Computed values

Crystal & Symmetry & Case & Functional & Remark & Result \\
\hline
rock-salt BaTe & - & interstitial H (H_i) & r2SCAN+rVV10 with HSE06 band edges & - & transition level above valence band (+1/-1) 1.22 eV; transition level below conduction band (+1/-1) 1.09 eV \\
SrBaGeS4 & P21/m & S-site vacancy (V_S), site 4f at 0.5 0.01 0.25 & r2SCAN+rVV10 with HSE06 band edges & further charges may be stable; By its imaginary polar vibration the perfect crystal would distort at 0 K, and these numbers are for the undistorted form & transition level above valence band (+2/0) 1.16 eV; transition level below conduction band (+2/0) 2.38 eV \\
AgBi3O10P2 & P1 & interstitial H (H_i) & DD-RSH-CAM & - & transition level above valence band (+1/-1) 3.95 eV; transition level below conduction band (+1/-1) 1.12 eV \\
silver copper oxide AgCuO2 & C2/m & O-site N (N_O) & r2SCAN with HSE06 band edges & further charges may be stable & transition level above valence band (+1/-1) 0.11 eV; transition level below conduction band (+1/-1) 0.78 eV \\
zircon-type YPO4 & - & Y-site Mg (Mg_Y) & r2SCAN with HSE06 band edges & further charges may be stable & transition level above valence band (0/-1) 1.36 eV; transition level below conduction band (0/-1) 6.46 eV \\
PdGeSeS2 & C2/m & S-site F (F_S), site 4i at 0.13 0 0.96 & HSE06 & - & transition level above valence band (+1/0) 1.25 eV; transition level below conduction band (+1/0) 0.79 eV; transition level above valence band (0/-1) 1.38 eV; transition level below conduction band (0/-1) 0.66 eV \\
HfSrSi3O9 & P-6c2 & Sr-site vacancy (V_Sr) & r2SCAN with HSE06 band edges & further charges may be stable & transition level above valence band (-1/-2) 1.83 eV; transition level below conduction band (-1/-2) 4.71 eV \\
TiSn7O16 & Immm & Ti vacancy & r2SCAN with HSE06 band edges & - & transition level above valence band (+1/0) 1.32 eV; transition level below conduction band (+1/0) 2.07 eV; transition level above valence band (0/-3) 1.86 eV; transition level below conduction band (0/-3) 1.53 eV; transition level above valence band (-3/-4) 2.24 eV; transition level below conduction band (-3/-4) 1.15 eV \\